Simulation summary

Crystal  System  Theory  Remark  Result
hydrogen interstitial defect in a-In-Ti-O, In/Ti = 5/1  155-atom supercell, sample 3  r²SCAN + transition-state theory  a learned potential made the glass; the activation energy is too high, to judge by measurements on In-Ga-Zn oxides  log₁₀ Dq (cm² s⁻¹), q = +1, at 100 °C -18.1; log₁₀ Dq (cm² s⁻¹), q = +1, at 200 °C -14.8; log₁₀ Dq (cm² s⁻¹), q = +1, at 300 °C -12.6; log₁₀ Dq (cm² s⁻¹), q = +1, at 400 °C -11.0
Zr(CH3CH(CH2)CH3)F3 adsorbed on Al-terminated D023-ZrAl3(110)  -  rev-vdW-DF2  -  net QTAIM charge on the adsorbate -1.71 e; work function shift on adsorption at 1 adsorbate per 1.47 nm² -0.38 eV; highest harmonic vibrational frequency of the adsorbate 3014 cm⁻¹